Simulation summary

crystal, symmetry, method, μ_Pd [Bohr magnetons]
orthorhombic Pt4PdCo3, #65, r2SCAN meta-GGA, 0.33